{"compound": "MoSe2/PtTeS heterobilayer", "method": "r²SCAN+rVV10 with HSE06 band edges", "remark": "this method failed a lab check: barrier for holes", "hole barrier from the lower sheet into the upper [eV]": -0.697}
{"compound": "MoO3/HgI2 heterobilayer", "method": "r²SCAN+rVV10 with HSE06 band edges", "remark": "unreliable, as it has next to no gap; this method failed a lab check: barrier for holes", "hole barrier from the lower sheet into the upper [eV]": 2.75}
{"compound": "SnSe2/GaS heterobilayer", "method": "r²SCAN+rVV10 with HSE06 band edges", "remark": "this method failed a lab check: barrier for holes", "hole barrier from the lower sheet into the upper [eV]": -0.313}
{"compound": "ZrSeS/HfSe2 heterobilayer", "method": "r²SCAN+rVV10 with HSE06 band edges", "remark": "this method failed a lab check: barrier for holes", "hole barrier from the lower sheet into the upper [eV]": 0.357}
{"compound": "HfSe2/SiH heterobilayer", "method": "r²SCAN+rVV10 with HSE06 band edges", "remark": "this method failed a lab check: barrier for holes", "hole barrier from the lower sheet into the upper [eV]": 0.348}
{"compound": "MoSe2/WS2 heterobilayer", "method": "r²SCAN+rVV10 with HSE06 band edges", "remark": "this method failed a lab check: barrier for holes", "hole barrier from the lower sheet into the upper [eV]": -0.224}
{"compound": "ZrSeS on GaS", "method": "r²SCAN+rVV10 with HSE06 band edges", "remark": "this method failed a lab check: barrier for holes", "hole barrier from the lower sheet into the upper [eV]": -0.568}
{"compound": "MoO3/HfSeS heterobilayer", "method": "r²SCAN+rVV10 with HSE06 band edges", "remark": "unreliable, as it has next to no gap; this method failed a lab check: barrier for holes", "hole barrier from the lower sheet into the upper [eV]": 2.48}
{"compound": "WSSe on HfSeS", "method": "r²SCAN+rVV10 with HSE06 band edges", "remark": "this method failed a lab check: barrier for holes", "hole barrier from the lower sheet into the upper [eV]": -0.897}
{"compound": "WSSe/MoTeS heterobilayer", "method": "r²SCAN+rVV10 with HSE06 band edges", "remark": "this method failed a lab check: barrier for holes", "hole barrier from the lower sheet into the upper [eV]": -0.951}
{"compound": "PtSSe/WSSe heterobilayer", "method": "r²SCAN+rVV10 with HSE06 band edges", "remark": "this method failed a lab check: barrier for holes", "hole barrier from the lower sheet into the upper [eV]": 0.743}
{"compound": "PtTeS/MoSeS heterobilayer", "method": "r²SCAN+rVV10 with HSE06 band edges", "remark": "this method failed a lab check: barrier for holes", "hole barrier from the lower sheet into the upper [eV]": 0.129}
{"compound": "GaS on SbI3", "method": "r²SCAN+rVV10 with HSE06 band edges", "remark": "this method failed a lab check: barrier for holes", "hole barrier from the lower sheet into the upper [eV]": 0.371}
{"compound": "WSSe/PtSe2 heterobilayer", "method": "r²SCAN+rVV10 with HSE06 band edges", "remark": "this method failed a lab check: barrier for holes", "hole barrier from the lower sheet into the upper [eV]": -0.563}
{"compound": "ZrSe2/TeO2 heterobilayer", "method": "r²SCAN+rVV10 with HSE06 band edges", "remark": "this method failed a lab check: barrier for holes", "hole barrier from the lower sheet into the upper [eV]": -0.639}
{"compound": "WS2/WSeS heterobilayer", "method": "r²SCAN+rVV10 with HSE06 band edges", "remark": "this method failed a lab check: barrier for holes", "hole barrier from the lower sheet into the upper [eV]": -0.0542}